formula & symmetry & functional & result \\
\hline
La$_{2}$PbTe (001) surface & P4/mmm & r2SCAN+rVV10 & surface energy per unit area 0.7 J m-2 \\
GeVTe$_{6}$ (100) surface & C2/m & r2SCAN+rVV10 & VBM depth below vacuum 4.8 eV \\
monoclinic AlNbO$_{4}$ (001) surface & C2/m & r2SCAN & surface energy per unit area 0.9 J m-2 \\
YRh$_{2}$ (11-20) surface & P6$_{3}$/mmc & r2SCAN+rVV10 & surface energy per unit area 2.2 J m-2 \\